Computed values

ωB97M-V//ωB97X-D3(BJ) gives gaseous SbH2(NHtBu) (name: (tert-butylamido)dihydridoantimony) (remark: not checked against measurements; the ion is at best metastable) an adiabatic ionization energy of 7.80 eV, an adiabatic electron affinity of -0.31 eV and an anion vertical detachment energy of 0.96 eV.

PBE0-D3(BJ)//ωB97X-D3(BJ) predicts that gaseous Se(NEt2)(OH) (name: (diethylamido)(hydroxo)selenium) (remark: not checked against measurements; the ion is at best metastable) has an adiabatic ionization energy of 7.41 eV.

CCSD(T)//ωB97X-D3(BJ) predicts that gaseous Mo(NMe2)2 (name: bis(dimethylamido)molybdenum) (remark: not checked against measurements) has an adiabatic ionization energy of 5.80 eV, a vertical electron affinity of 0.43 eV, an adiabatic electron affinity of 0.58 eV and an anion vertical detachment energy of 0.56 eV.

ωB97M-V//ωB97X-D3(BJ) predicts that gaseous Fe(SiH3)(CO) (name: carbonyl(silyl)iron) (remark: not checked against measurements; a ground state's spin is unsure; spin-contaminated) has an adiabatic ionization energy (the cation is rearranged) of 7.57 eV.